Simulation summary

rhombohedral Ta₆NbC₇ (space group No. 166), (0001) biaxial strain, ε = +1% | GGA-PBEsol | strain component in the direction normal to (0001) -0.724 %
trigonal GeSiC₂ (space group No. 156), (0001) biaxial strain, ε = +2% | GGA-PBEsol | strain component in the direction normal to (0001) -0.415 %